Simulation summary

Crystal & Symmetry & System & Theory & Remark & Result \\
\hline
V$_{2}$N & P$\bar{3}$1m, No. 162 & beryllium diffusion by exchange with a vacancy, V-site substitutional–vacancy pair, vacancy also on the V site & PBEsol on r²SCAN geometries & not checked against measurements; a structure wasn't relaxed in its final electronic state; activation energies built on it missed their lab check & migration barrier E$_{m}$ (∥ [001]) 2.58 eV; E$_{m}$ (3D), upper bound 2.70 eV; E$_{saddle}$,max (solute hops) − E$_{min}$ (solute–vacancy pair) 1.15 eV \\
reaction Ni(Me-amd)2* + H* → Ni(Me-amd)* + HMe-amd* on Al-terminated Ni2Al3(10-11) & - & HMe-amd: N,N'-dimethylacetamidine, Me-amd: N,N'-dimethylacetamidinate & harmonic transition-state theory on r²SCAN+rVV10//rev-vdW-DF2 & the same calculation in rev-vdW-DF2 missed its lab check on barriers; the saddle is only one stage's, and another may be higher; a lower path, on which other bonds change too, may exist; the barrier may be far too high, as the path may not begin at the reactant's lowest pose; DFT didn't follow the whole path & common logarithm of the rate constant of the forward reaction in s⁻¹ per site, at 200 °C and unit coverages -4.2; common logarithm of the rate constant of the forward reaction in s⁻¹ per site, at 300 °C and unit coverages -1.4; common logarithm of the rate constant of the forward reaction in s⁻¹ per site, at 400 °C and unit coverages 0.7; log10 of the reverse rate coefficient in s⁻¹ per surface site at 300 °C, for unit coverages of the reacting species -3.9 \\
MgZn7Se8 & F-43m & interstitial Si, an ordered alloy, in the growth that favours it most, with chemical potentials relative to the elements of 0 eV for Si & r²SCAN with HSE06 band edges & a lower state may be missing; not checked against measurements & defect formation energy at the valence band maximum (q = +2) 1.25 eV; defect formation energy at the valence band maximum (q = +1) 2.69 eV; defect formation energy at the valence band maximum (q = 0) 4.08 eV; defect formation energy at the valence band maximum (q = -1) 6.49 eV; defect formation energy at the valence band maximum (q = -2) 9.01 eV; formation energy for E$_{F}$ in the middle of the band gap 3.75 eV \\
hydrogen interstitial (H_i) in amorphous Ga-Zn oxide with Ga:Zn = 1:2 & - & 156-atom supercell, sample 6 & r²SCAN + transition-state theory & a learned potential made the glass; not checked against measurements & H/D isotope effect on diffusivity (D$_{H}$/D$_{D}$) at 100 °C 2.7; H/D isotope effect on diffusivity (D$_{H}$/D$_{D}$) at 400 °C 1.7 \\